Calculated properties

## RhPtCo3Al10 (Pm)
GGA-PBE results
remark: doubtful: it includes the strain energy of another functional's geometry
enthalpy of formation: -0.51 eV per atom